First-principles data

compound  space group  case  experimental value  method  remark  net magnetization [μB per atom]
ReWS4  P-6m2  on the lattice of TaWS4  -  DFT-PBE  -  0.10
monoclinic F2Fe2K2O3  C2/m  -  -  DFT (r2SCAN)  -  0.00
tetragonal CrCuGaMn  P4mm  at 12 GPa  -  DFT-PBEsol  -  0.00
rhombohedral HfO6SrTi2  R32  -  -  hybrid DFT (HSE06)  -  0.20
tetragonal As2CoIrO6  P4mm  -  -  DFT (r2SCAN)  -  0.35
tetragonal IrMn  P4/mmm  +2.4% biaxial strain in the (001) plane  -  DFT-PBE  -  0.00
monoclinic AgCrF4  P2/c  -  -  DFT (r2SCAN)  -  0.50
CsCl-type ErMg  -  -  -  DFT (r2SCAN)  -  1.46
Cs2CoO2  I4/mmm  -  -  DFT-PBEsol  -  0.60
trigonal Nb3ReS4Se4  P3m1  at 4 GPa  -  optB88-vdW  -  0.02
rhombohedral C2FeNa2O6  R-3  -  -  DFT (r2SCAN)  -  0.00
tetragonal BiO8V2Y  I-4m2  -  -  PBE+U  -  0.00
VCo2NiSi2  Pmc21  -  -  DFT-PBE  -  0.32
orthorhombic Bi2CoO6Sr2  Cmmm  -  -  DFT (r2SCAN)  -  0.03
Li2FeTe2  P-4m2  spins ferromagnetic  -  DFT-PBE  -  0.80
LiCrO2  C2/m  -  -  DFT-PBEsol  -  0.00
orthorhombic GdMoRe3Si2  Pnnm  -  -  PBE+U  -  1.01
cubic Ce3Sn  Pm-3m  -  -  DFT (r2SCAN)  -  1.25
hexagonal ReSSe  P-6m2  on the lattice of WSSe  -  r2SCAN+rVV10  -  0.20
tetragonal CdMnTe2  I-42d  -  -  DFT (LDA)  not the ground state  1.25
Mn6SnGe  P4/mmm  +1.5% uniaxial strain along [100]  -  DFT-PBE  not the ground state  1.61
SeTeV  -  atomically thin sheet, +1% uniaxial strain along a shortest lattice vector  -  r2SCAN+rVV10  -  0.33
rhombohedral ErSe2Tl  R-3m  -  -  DFT-PBEsol  -  0.70
monoclinic CoO6PtSr3  Cc  -  -  PBE+U  -  0.27
rhombohedral F12K2NaV3  R-3m  -  -  PBE+U  -  0.33
LaMnPO  P4/nmm  at 4 GPa  -  DFT (LDA)  -  0.00
tetragonal CoGe2S4Zn  P4/mmm  -  -  DFT-PBEsol  doubtful  0.14
NaMnH3  Pm-3m  +1.5% biaxial strain in the (111) plane, other dimensions held  -  DFT-PBEsol  not the ground state  0.00
fcc Co  -  -  saturation moment per atom = 1.7 μB (fcc, bulk phase value)  DFT-PBEsol  -  1.61
hexagonal Cr5Mn3Nb2Zr2  P6_3/mmc  -  -  DFT-PBE  -  0.24
CsVBr3  P63/mmc  +3% biaxial strain in the (10-10) plane  -  DFT-PBEsol  not the ground state  0.60
NaLiFe2Sb2  P4mm  on the lattice of NaLiFe2As2  -  DFT-PBEsol  -  0.42